Calculated properties

Task: estimate the r²SCAN+U result for FeO4Zn3 in Cmcm, #63.
Answer: net magnetization 0.00 μB per atom

Task: estimate the r2SCAN result for Fe2LiNbP2 in Pmma, #51 (element: Nb).
Answer: main component V_zz of the niobium EFG tensor -6.50 10²¹ V/m², niobium quadrupole asymmetry parameter 0.94, quadrupole coupling of ⁹³Nb 50.32 MHz and ν_NQR of the highest-frequency ⁹³Nb line 7.75 MHz

Q: What does r2SCAN give for wurtzite OZn(10-10) surface?
A: The surface energy σ is 1.11 J m-2.

Q: What does r2SCAN give for CaTe5Ti2 in P-1, #2?
A: The density is 5.12 g/cm^3, the formation energy ΔE_cp relative to the most competing phases is 115 meV per atom and the cohesive energy E_c is 3.84 eV/atom.